With transition-state theory on r2SCAN+rVV10, we obtain for (cyclopentadienyl)trimethoxohafnium adsorbed on a full inhibitor layer of acetic acid (bound by AcOH + OH* → C2H3O2* + H2O; 3.4 per nm²) on amorphous SiO₂ with 4.1 OH per 100 Å² of surface (1.45 nm² cell, gas at 10 Pa) (remark: not checked against measurements; one patch of a glass that a learned potential made; the slab has a lower form; with estimated vibrations) a log10 of the equilibrium fractional coverage by the intact molecule, ignoring reactions (250 °C) of -11.4. Calculations on HfCl4 adsorbed on a full inhibitor layer of benzenethiol (bound by PhSH → C6H5* + S* + ½ H2; 1.9 per nm²) on bare ruthenium(0001) (1.57 nm² cell, gas at 10 Pa) with transition-state theory on r2SCAN+rVV10 (remark: not checked against measurements; the inhibitors move aside, over an unknown barrier; with estimated vibrations) yield a log10 of the equilibrium fractional coverage by the intact molecule, ignoring reactions (250 °C) of -6.6. Calculations on HfCl4 adsorbed on a full inhibitor layer of 1-hexene (bound by BuCHCH2 → C6H11* + ½ H2; 3.4 per nm²) on bare tungsten(110) (1.48 nm² cell, gas at 10 Pa) with transition-state theory on rev-vdW-DF2//r2SCAN+rVV10 (remark: not checked against measurements; with estimated vibrations) yield a log10 of the equilibrium fractional coverage by the intact molecule, ignoring reactions (250 °C) of -9.1. With transition-state theory on r2SCAN+rVV10, we obtain for octylphosphonic acid adsorbed on bare molybdenum(110) (1.54 nm² cell, gas at 10 Pa) (remark: crowded by its periodic images) a log10 of the equilibrium fractional coverage by the intact molecule, ignoring reactions (250 °C) of 0.0. Calculations on isopropoxodimethylaluminium adsorbed on OH-covered Cu₂O(100) (5.6 bridging OH per nm²), a model for native Cu oxide (1.43 nm² cell, gas at 10 Pa) with transition-state theory on r2SCAN+rVV10 (remark: not checked against measurements; includes a rearrangement of the surface) yield a log10 of the equilibrium fractional coverage by the intact molecule, ignoring reactions (250 °C) of 0.0. With transition-state theory on optB88-vdW//r2SCAN+rVV10, we obtain for Hf(NO3)4 adsorbed on amorphous TiO₂ with 4.1 OH per 100 Å² of surface (1.46 nm² cell, gas at 10 Pa) (remark: not checked against measurements; one patch of a glass that a learned potential made) a log10 of the equilibrium fractional coverage by the intact molecule, ignoring reactions (250 °C) of -0.7. With transition-state theory on rev-vdW-DF2//r2SCAN+rVV10, we obtain for FC6H4NH2 adsorbed on amorphous Al₂O₃ with 7.2 OH per 100 Å² of surface (1.11 nm² cell, gas at 10 Pa) (remark: not checked against measurements; one patch of a glass that a learned potential made; the slab has a lower form) a log10 of the equilibrium fractional coverage by the intact molecule, ignoring reactions (250 °C) of -2.8. Calculations on H2 adsorbed on TiN(111), with a full layer of O in the places of the next N, and H on one O in three (0.93 nm² cell, gas at 10 Pa) with transition-state theory on rev-vdW-DF2//r2SCAN+rVV10 (remark: not checked against measurements) yield a log10 of the equilibrium fractional coverage by the intact molecule, ignoring reactions (250 °C) of -7.6. Calculations on HfCl4 adsorbed on a full inhibitor layer of (dimethylamino)trimethylsilane (bound by SiMe3(NMe2) + H* → SiC3H9* + C2H7N; 3.4 per nm²), less one molecule per cell, on amorphous InGaZnO₄ with 6.9 OH per 100 Å² of surface (1.16 nm² cell, gas at 10 Pa) with transition-state theory on HSE06-D3(BJ)//r2SCAN+rVV10 (remark: not checked against measurements; it binds more strongly between the inhibitors; one patch of a glass that a learned potential made; the slab has a lower form; with estimated vibrations) yield a log10 of the equilibrium fractional coverage by the intact molecule, ignoring reactions (250 °C) of -7.2. Calculations on tetraisopropoxohafnium adsorbed on a full inhibitor layer of acetic acid (bound by AcOH + NH2* → C2H3O2* + NH3; 4.3 per nm²), less one molecule per cell, on a-Si₃N₄ with 4.3 NH₂/nm² and 4.3 NH/nm² (1.16 nm² cell, gas at 10 Pa) with transition-state theory on HSE06-D3(BJ)//r2SCAN+rVV10 (remark: not checked against measurements; crowded by its periodic images; one patch of a glass that a learned potential made; the slab has a lower form; with estimated vibrations) yield a log10 of the equilibrium fractional coverage by the intact molecule, ignoring reactions (250 °C) of -7.1. With transition-state theory on ωB97M-V//r2SCAN+rVV10, we obtain for bis(ethylcyclopentadienyl)ruthenium adsorbed on a full inhibitor layer of (dimethylamino)trimethylsilane (bound by SiMe3(NMe2) + H* → SiC3H9* + C2H7N; 2.5 per nm²) on amorphous HfO₂ with 6.7 OH per 100 Å² of surface (1.19 nm² cell, gas at 10 Pa) (remark: not checked against measurements; one patch of a glass that a learned potential made; with estimated vibrations) a log10 of the equilibrium fractional coverage by the intact molecule, ignoring reactions (250 °C) of -5.2. With transition-state theory on optB88-vdW//r2SCAN+rVV10, we obtain for bis(ethylcyclopentadienyl)ruthenium adsorbed on a full inhibitor layer of 2,2,6,6-tetramethyl-3,5-heptanedione (enol) (bound by Hthd → C11H19O2* + ½ H2; 1.3 per nm²) on bare copper(111) (1.48 nm² cell, gas at 10 Pa) (remark: not checked against measurements; the inhibitors move aside, over an unknown barrier; with estimated vibrations) a log10 of the equilibrium fractional coverage by the intact molecule, ignoring reactions (250 °C) of -5.2.